First-principles data

Task: estimate the r2SCANh result for F6 Ti1 V1 in R-3.
Answer: net magnetization 0.38 Bohr magnetons per atom

Task: estimate the r²SCAN result for Ca5Ir9B2Sb2 in P-6m2.
Answer: net magnetization 0.00 Bohr magnetons per atom

Task: estimate the r²SCAN result for Cu1 Nb1 O3 in C2/m.
Answer: net magnetization 0.00 Bohr magnetons per atom

Task: estimate the r²SCAN result for VReTcP in I-4.
Answer: net magnetization 0.00 Bohr magnetons per atom

Task: estimate the r²SCAN result for Co1 Ga3 Gd2 in P6/mmm.
Answer: net magnetization 2.29 Bohr magnetons per atom

Task: estimate the r²SCAN result for OsCl4 in P-31m.
Answer: net magnetization 0.00 Bohr magnetons per atom

Task: estimate the r²SCAN result for Lu2O2Se in I4/mmm.
Answer: net magnetization 0.00 Bohr magnetons per atom

Q: What does r2SCAN+U+rVV10 give for CsCr2Cl3F3 in P-1 (remark: the magnetic order is undecided)?
A: The net magnetization is 0.78 Bohr magnetons per atom.

Q: What does GGA-PBE give for LiCoPdF6 in R3?
A: The net magnetization is 0.22 Bohr magnetons per atom.

Q: What does GGA-PBE give for LaWN3 (lanthanum tungsten nitride) in R3c?
A: The net magnetization is 0.00 Bohr magnetons per atom.

Task: estimate the r²SCAN result for Li1 N2 U1 in I4_1/amd.
Answer: net magnetization 0.00 Bohr magnetons per atom

Task: estimate the HSE result for PbClF in Fddd.
Answer: net magnetization 0.00 Bohr magnetons per atom

Q: What does r²SCAN give for Ge1 Mn2 Ni2 Se1 in P-4m2?
A: The net magnetization is 1.35 Bohr magnetons per atom.

Task: estimate the r2SCAN+U result for Co2TeO6 in P-31m.
Answer: net magnetization 0.00 Bohr magnetons per atom

Task: estimate the r2SCAN+rVV10 result for Na2PdCl6 (sodium hexachloropalladate(IV)) in R-3.
Answer: net magnetization 0.00 Bohr magnetons per atom

Task: estimate the r2SCAN+rVV10 result for Eu1 F1 I1 in R-3m (remark: the magnetic order is undecided).
Answer: net magnetization 2.33 Bohr magnetons per atom